Calculated properties

Within PBE+D3(BJ), LiAuClI (Pmm2, no. 25) is found to have a mean electron mass of 0.28 m_e.
LaLi2 (P6/mmm, no. 191) was studied in PBE, where its lowest optical phonon at the zone centre (negative if imaginary) equals 142.7 cm⁻¹.
ordered PtGe0.125Si0.875 (Pm, no. 6) (+2.4% biaxial strain in the (001) plane) was studied in PBE, where its lattice constant a equals 6.169 Å, its lattice constant b equals 3.723 Å, its lattice constant c equals 11.13 Å, its density equals 11.89 g/cm³, its mean distance to the nearest neighbour equals 2.440 Å and its shortest distance from Si to its first shell of neighbours equals 2.412 Å.
Within HSE06@PBE, HfZrS2Se2 (Pm) (+1.6% uniaxial strain along [010]) is found to have a calculated smallest direct gap of 1.473 eV.